{"formula": "Y3IrAu2Zn3", "sg": "P-62m", "xc": "r2SCAN meta-GGA", "shear modulus [GPa]": 27.9, "Young's modulus E [GPa]": 76.3, "transverse contraction ratio": 0.37, "calculated density [g cm⁻³]": 9.58, "bulk modulus B [GPa]": 97.1, "universal anisotropy index A^U": 0.49}